Computed values

Crystal; Symmetry; Functional; Shear modulus [GPa]; Young's modulus [GPa]; Poisson ratio; Density [g/cm³]; Hydrostatic bulk modulus [GPa]; Universal anisotropy index; measured
triclinic C₄H₇NO₆P₂S₂; P-1, #2; r2SCAN+rVV10; 14.7; 37.3; 0.27; 2.09; 24.7; 2.5; -
tetragonal chalcocite (Cu₂S); -; DFT-r2SCAN; 32.2; 87.4; 0.36; 6.05; 102; 0.29; density = 5.93 g/cm³ (tetragonal, quenched high-pressure form, specific gravity)
orthorhombic ZrSe; Pnma, #62; DFT-r2SCAN; 62.4; 158; 0.27; 6.88; 111; 0.96; -
tetragonal CaY₄Mg₅; P4/mmm, #123; DFT-r2SCAN; 24.1; 60.2; 0.25; 3.02; 39.9; 2.4; -
orthorhombic Hf₂Fe₂Zn; Immm, #71; DFT-r2SCAN; 53.6; 142; 0.32; 11.1; 130; 0.60; -
orthorhombic Bi₄Se₃S₃; Pmc2₁, #26; r2SCAN+rVV10; 16.9; 43.9; 0.30; 7.30; 33.5; 2.7; -
hexagonal TbCo₃Ga₂; P6/mmm, #191; DFT-r2SCAN; 58.6; 153; 0.31; 8.90; 133; 0.05; -
La4As2TeSe; P2/m; r2SCAN+rVV10; 38.5; 97.5; 0.26; 6.27; 69.2; 1.7; -
Ba7Al(BO3)6; R-3; DFT-r2SCAN; 27.2; 72.2; 0.33; 4.77; 67.5; 0.11; -
orthorhombic UMoC₂; Pnma, #62; DFT-r2SCAN; 145; 365; 0.25; 11.7; 244; 0.08; -
hexagonal DyCuPb; P6₃/mmc, #194; DFT-r2SCAN; 43.3; 109; 0.26; 10.7; 72.7; 0.37; -
Ca3Ni3Si2; Pnma; DFT-r2SCAN; 34.1; 84.8; 0.24; 3.59; 53.8; 0.89; -